Simulation summary

| Crystal | Method | Remark | Result |
|---|---|---|---|
| a-Ti$_{0.50}$Si$_{0.50}$/Si interface model 9 with Al_Si in plane 4 (site 4, 4 Si in the first shell) | HSE06 + spin-orbit coupling | - | segregation energy relative to the bulk -1.22 eV; electron injection barrier shift 0.660 eV |
| B dopant occupying Ge site 1 in plane 1 of an amorphous Ti$_{0.50}$Ge$_{0.50}$ contact to Ge (1 Ti and 4 Ge nearest neighbors, sample 1) | HSE06 + spin-orbit coupling | - | segregation energy relative to the bulk 0.13 eV; electron injection barrier shift 0.027 eV |
| Σ3(111) GB in Mo with a vacancy at its large-volume site | LDA (SIESTA, on a learned potential's structure, single-ζ) | - | specific resistance 0.696 fΩ m² |
| Li hopping along O-Si⁴⁺-O at a thick Si(001)/SiO2 interface, model D (around 21: Si-O-Si 135° and 130°) with charge +1 | HSE06 (VASP, on relaxed structures, arrangements: 3) | - | formation energy referenced to the atom in crystalline Si and the host in the same charge state -2.83 eV |
| B migration path Si(0)-Si(+2)-O at the SiO$_{2}$-on-Si(001) interface (model A, entry 28, Si-Si spacing 2.35 Å, Si-O-Si angle 141 deg) | HSE06 (CP2K, on relaxed structures, relaxer: hse06) | - | energy difference for the hop (final minus initial) 0.110 eV |
| C-doped Σ5(310) boundary of Mo with dopant atoms in interstitial sites 1 and 3 and in place of the tight-site Mo atom | DFT-r2SCAN | - | excess free volume 1.27 Å; specific resistance 2.174 fΩ m² |
| Ge-site Ga impurity in the amorphous overlayer of the Ti$_{0.50}$(Si,Ge)0.50/Si$_{0.5}$Ge$_{0.5}$ contact (wide sample #4, site #15, neighbors Ti ×5, Ge ×2, Si ×2) | HSE06 (VASP, unrelaxed) | - | segregation energy relative to the bulk -0.76 eV; electron injection barrier shift 0.012 eV |
| Σ5(310) grain boundary in molybdenum with oxygen replacing the host atom at the small-volume site | r2SCAN (our DFT code, on a learned potential's structure, grain ang: 16, mesh ang: 48, relaxed ang: 10) | - | segregation energy per defect -2.25 eV |
| O* on Pt_ML/Ir(111) after O$_{2}$ exposure (3 L, T = 350 K) | the mean of r2SCAN and BEEF-vdW | - | differential adsorption energy ΔE$_{diff}$ of the last O adatoms -0.64 eV; average adsorption energy per O atom -0.57 eV |
| amorphous Ti$_{0.50}$Si$_{0.50}$ contact on Si (sample 8) with P in place of the Si atom at site 13 in the film (adjacent to 6 Ti and 1 Si) | HSE06 (VASP, unrelaxed, k points: 2) | - | segregation energy relative to the bulk -1.35 eV; electron injection barrier shift -0.02 eV |
| Σ = 5 (310) boundary in tungsten containing sulfur in interstitial void 1 | DFT-r2SCAN | - | excess free volume 0.793 Å; specific resistance 2.213 fΩ m² |
| atomic oxygen on the Pd(111) surface following a 30 L O$_{2}$ exposure at 200 K | kinetic Monte Carlo on r2SCAN (VASP) | - | O coverage 0.19 ML |
| atomic oxygen on the Ir(111) surface following a 100 L O$_{2}$ exposure at 300 K | kinetic Monte Carlo on the mean of r2SCAN and BEEF-vdW | a bulk oxide is more stable | O coverage 0.53 ML |
| Al for Ge in plane 5 (site 3, with 1 Ge and 3 Si as neighbours) at a contact of amorphous Ti0.50(Si,Ge)0.50 on Si0.5Ge0.5, sample 4 | r2SCAN (VASP, relaxed, k points: 4) | - | segregation energy relative to the bulk -0.23 eV; electron injection barrier shift 0.730 eV; dopant-induced volume change ΔV -0.560 Å³ |
| insertion reaction of P(NH$_{2}$) with the H$_{3}$Si–SiH$_{3}$ σ bond | MP2 (Psi4, basis: jun-cc-pV(Q+d)Z) | - | singlet-triplet energy difference of the attacking reactant -8.71 kJ/mol |
| adsorbed oxygen on a single-layer Ag skin on Os(0001) (slab strained by +1.6%) | r2SCAN (VASP, free layers: 2, k points: 12, layers: 6) | - | O adsorption energy at 1/4 ML coverage -0.48 eV |
| oxygen on the (111) face of copper subjected to +2.7% strain | RPA (GPAW) | - | O adsorption energy at 1/4 ML coverage -1.61 eV; O adsorption energy (θ = 1/4 → 1/2 ML) -0.22 eV |
| O2 on V(110), bare | r2SCAN (VASP, free layers: 2, k points: 12, layers: 4) | - | O$_{2}$ dissociation activation energy E$_{a}$ 0.00 eV; E$_{ads}$(O$_{2}$, dissociative) -10.79 eV; work function before O$_{2}$ adsorption 4.93 eV |
| a-Ni$_{0.50}$Si$_{0.50}$/Si interface model 4 with Sn_Si in plane 3 (site 3, 4 Si in the first shell) | r2SCAN (VASP, unrelaxed, k points: 4, spin orbit: False) | - | segregation energy relative to the bulk -0.16 eV; electron injection barrier shift -0.012 eV |
| Ru (10$\bar{1}$1) GB with O_i at site 1 in a 2× cell | r2SCAN (our DFT code, on a learned potential's structure, coarse mesh) | - | segregation energy per defect -0.75 eV |
| Σ9(114) molybdenum grain boundary with oxygen in interstice 1 and carbon in interstice 3 | PET-MAD (a learned potential) | - | segregation energy per defect -1.86 eV; grain-boundary energy γ$_{GB}$ -0.97 J m⁻²; excess free volume 0.698 Å |
| O* on Rh_ML/Pt(111) after O$_{2}$ exposure (300 L, T = 600 K) | r2SCAN (VASP) | - | differential adsorption energy ΔE$_{diff}$ of the last O adatoms -1.77 eV; average adsorption energy per O atom -2.22 eV |
| atomic oxygen on the Zr(0001) surface following a 10 L O$_{2}$ exposure at 450 K | the mean of r2SCAN and BEEF-vdW | - | differential adsorption energy ΔE$_{diff}$ of the last O adatoms -5.84 eV; average adsorption energy per O atom -5.95 eV |
| (10$\bar{1}$1) grain boundary in ruthenium doped interstitially with phosphorus at position 2 | LDA (VASP, on a learned potential's structure, mesh ang: 32) | - | segregation energy per defect 0.33 eV; grain-boundary energy γ$_{GB}$ 1.06 J m⁻² |